Simulation summary

At the WC level, Ti2TaVO8 (Pmm2) shows a calculated E_g of 0.00 eV. According to PBEsol, TaMoGeSi₃ (Amm2, #38) has a mean atomic volume of 14.2 Å³ per atom.